Simulation summary

| Crystal | Space group | System | Method | Remark | Result |
|---|---|---|---|---|---|
| Ir2Be2Al | P4/mbm, #127 | - | r²SCAN | - | volume 11.4 Å³/atom |
| Sm2SiO4Se | Pbcm | - | r²SCAN | 4f moments left out | net moment 0.00 μB/atom |
| MgV2O6 | P-1 | - | Meep, on r2SCAN+U with the gap of HSE06 | - | wire-grid extinction ratio at 365 nm 0.2 dB; wire-grid transmittance at 365 nm 96 % |
| delafossite LuAgO2 | R-3m, #166 | - | r²SCAN | - | lattice thermal conductivity along a at 300 K by the Boltzmann equation in r2SCAN 11.99 W/(m K); lattice thermal conductivity along b at 300 K by the Boltzmann equation in r2SCAN 11.99 W/(m K); lattice thermal conductivity along c at 300 K by the Boltzmann equation in r2SCAN 14.96 W/(m K); free path beyond which half of the heat is carried at 300 K by the Boltzmann equation in r2SCAN 59.8 nm; mean lattice thermal conductivity with one isotope of each element at 300 K by the Boltzmann equation in r2SCAN 13.04 W/(m K); share of the heat-carrying phonons' scattering that is by four-phonon collisions at 300 K by the Boltzmann equation in r2SCAN 25.2 % |
| BaLaGaO4 | Cmc21 | (130) surface | r²SCAN | - | surface energy 0.89 J/m2 |
| double perovskite Ca2ScSbO6 | - | temperature: 300, mass of: Ca, mass: 87.6 | Boltzmann equation in r2SCAN, with Ca's mass set to 87.6 | - | mean lattice thermal conductivity at 300 K by the Boltzmann equation in r2SCAN, with one element's mass changed 5.59 W/(m K); lattice thermal conductivity in its best direction at 300 K by the Boltzmann equation in r2SCAN, with one element's mass changed 5.95 W/(m K); lattice thermal conductivity in its worst direction at 300 K by the Boltzmann equation in r2SCAN, with one element's mass changed 5.37 W/(m K); ratio of the best direction's lattice thermal conductivity to the worst's at 300 K by the Boltzmann equation in r2SCAN, with one element's mass changed 1.11; mean lattice thermal conductivity with one isotope of each element at 300 K by the Boltzmann equation in r2SCAN, with one element's mass changed 5.62 W/(m K); mean width of the phonons, as a share of their frequency, at 300 K by the Boltzmann equation in r2SCAN, with one element's mass changed 2.18 % |
| CaGaP | Pnma | - | r²SCAN | - | shear modulus 37 GPa; Young's modulus 92 GPa |
| SrAg4Sb2 | R-3m, #166 | - | PBEsol, harmonic | - | lowest optical phonon at Γ (negative if imaginary) by PBEsol 43 cm⁻¹; highest phonon at Γ without the LO shift by PBEsol 151 cm⁻¹; lowest phonon among the waves that double the cell (negative if imaginary) by PBEsol -16 cm⁻¹; most imaginary phonon (negative, or 0 if there is none) by PBEsol -16 cm⁻¹; top of the phonon spectrum by PBEsol 166 cm⁻¹ |
| Ba2Ti2O5 | P4/mmm, #123 | - | r²SCAN | - | energy of formation -3.14 eV/atom |
| RhPb2 | I4/mcm | (211) surface | r²SCAN | - | work function 4.09 eV |
| warwickite-type MgGaO(BO3) | - | - | r2SCAN+rVV10 | - | density 4.30 g/cm³; energy above competing phases -4 meV/atom; cohesive energy 5.85 eV/atom |
| Li2CdSiTe4 | I-42m | - | r²SCAN | - | calculated band gap 1.64 eV |
| Nb3N2 | R-3c, #167 | - | HSE | - | energy of formation -1.12 eV/atom |
| Ge2S3 | C2, #5 | temperature: 300 | r2SCAN+D4 | - | lattice thermal conductivity in r2SCAN with dispersion forces at 300 K in the best direction 3.5 W/(m K); mean lattice thermal conductivity with one isotope of each element at 300 K by the Boltzmann equation in r2SCAN 2.60 W/(m K); share of the heat-carrying phonons' scattering that is by four-phonon collisions at 300 K by the Boltzmann equation in r2SCAN 20.0 %; free path beyond which half of the heat is carried at 300 K by the Boltzmann equation in r2SCAN 48.0 nm; lattice thermal conductivity along a at 300 K by the Boltzmann equation in r2SCAN 3.13 W/(m K); lattice thermal conductivity along b at 300 K by the Boltzmann equation in r2SCAN 3.49 W/(m K) |
| CuAlSiSe4 | I-4, #82 | temperature: 300 | Boltzmann equation in PET-MAD, on a structure that the potential relaxed and DFT didn't | - | share of the lattice thermal conductivity that is tunnelling between modes at 300 K by the Boltzmann equation in a learned potential 1.48 %; share of the heat-carrying phonons' scattering that is by four-phonon collisions at 300 K by the Boltzmann equation in a learned potential 9.5 %; free path beyond which half of the heat is carried at 300 K by the Boltzmann equation in a learned potential 134.2 nm; lattice thermal conductivity along a at 300 K by the Boltzmann equation in a learned potential 5.21 W/(m K); lattice thermal conductivity along b at 300 K by the Boltzmann equation in a learned potential 5.21 W/(m K); lattice thermal conductivity along c at 300 K by the Boltzmann equation in a learned potential 6.33 W/(m K) |
| α-BaTi(PO4)2 | - | - | an optimally tuned hybrid (PBE-based, with a spin-orbit correction) | - | calculated excess of the least direct gap over the band gap, by the optimally tuned hybrid 0.04 eV |